DFT results

Calculations on SiH2N(CH3)2 adsorbed on Si-terminated NiSi2(111) with r2SCAN+rVV10//rev-vdW-DF2 (remark: the same calculation in rev-vdW-DF2 missed its lab check) yield a formation energy relative to CH₄(g), NH₃(g), SiH₄(g) and H₂(g) of 0.62 eV.
Calculations on the Ta(NH₃)F₃ adsorbate on an ε-TaN(101̄1) slab with N termination with optB88-vdW//rev-vdW-DF2 (remark: the same calculation in rev-vdW-DF2 missed its lab check) yield a reaction energy to form it from solid tantalum and gaseous HF, NH₃ and H₂ of -6.93 eV.
Calculations on one added water molecule (whole or as two hydroxyls) in amorphous In-Ga-Zn oxide (In:Ga:Zn = 4:2:3) (mean over sites beside voids, Fermi level at the conduction band minimum, against water vapour) with HISS (remark: a learned potential made the glass; not checked against measurements, and a related check on crystals missed; without dispersion) yield a formation energy (charge 0, as two hydroxyls) of -0.98 eV and a formation energy (charge 0, as a whole molecule) of -0.39 eV.
With r2SCAN+rVV10//rev-vdW-DF2, we obtain for Co(0001) with adsorbed SiH₂CH₃ (remark: the same calculation in rev-vdW-DF2 missed its lab check) a formation energy referenced to gas-phase CH₄, SiH₄ and H₂ of -1.52 eV.